Be2Ge2P3Sb (C2, #5)
functional: r2SCAN+rVV10+SOC
hole effective mass mh* harmonically averaged over directions: 0.201 m₀

GeBi2S4 (R-3m, #166)
functional: LDA
hole effective mass mh* harmonically averaged over directions: 0.142 m₀

Fr2Li3Cl5 (C2/m, #12)
functional: GGA-PBEsol
hole effective mass mh* harmonically averaged over directions: 1.622 m₀
G_VRH: 9.59 GPa
VRH-averaged elastic modulus E: 24.72 GPa
Poisson's ratio (Voigt–Reuss–Hill average): 0.289
longitudinal sound velocity vl (polycrystalline): 2.841 km/s

Ag3TaSe4 (P-43m, #215)
functional: GGA-PBEsol
hole effective mass mh* harmonically averaged over directions: 0.600 m₀
G_VRH: 12.00 GPa
VRH-averaged elastic modulus E: 31.13 GPa
elastic tensor component C11: 53.03 GPa
elastic tensor component C12: 11.82 GPa

K4Au4SeS3 (Pm, #6)
functional: GGA-PBEsol
remark: doubtful
hole effective mass mh* harmonically averaged over directions: 1.003 m₀

LaAlSe2 (P21)
functional: rMS-RPBEl
hole effective mass mh* harmonically averaged over directions: 0.366 m₀

KLiCdO2 (P3m1, #156)
functional: r2SCAN+D4
hole effective mass mh* harmonically averaged over directions: 1.057 m₀

Sn4PbSeTe4 (R3m, #160)
functional: r²SCAN
remark: doubtful
hole effective mass mh* harmonically averaged over directions: 0.088 m₀

Sc2O2Se (P-3m1, #164)
functional: AM05+U
hole effective mass mh* harmonically averaged over directions: 0.451 m₀

Ca3PbF8 (Pm-3m, #221)
functional: optPBE-vdW
hole effective mass mh* harmonically averaged over directions: 2.326 m₀
G_VRH: 32.77 GPa
VRH-averaged elastic modulus E: 86.12 GPa
ω_max(Γ) of the simulation cell: 383.4 cm⁻¹
mixing enthalpy with respect to Fm-3m CaF2 and Fm-3m PbF2: 18.75 meV/atom
Poisson's ratio (Voigt–Reuss–Hill average): 0.314

BaCa2Ta2O8 (R3m, #160)
functional: WC
remark: doubtful
hole effective mass mh* harmonically averaged over directions: 2.580 m₀

Cs2K2H3Br (Pmmm, #47)
functional: r²SCAN
remark: doubtful
hole effective mass mh* harmonically averaged over directions: 2.097 m₀

GeSiS4 (I-4, #82)
functional: mTASK
hole effective mass mh* harmonically averaged over directions: 1.357 m₀

TiSiO4 (I-4m2)
functional: MS2
remark: doubtful
hole effective mass mh* harmonically averaged over directions: 3.726 m₀

BaSn2O3 (C2/c, #15)
functional: r2SCAN+D3(BJ)-ATM
hole effective mass mh* harmonically averaged over directions: 0.731 m₀

Li2InGaSe4 (I-4)
functional: r2SCAN+D3(BJ)
hole effective mass mh* harmonically averaged over directions: 0.531 m₀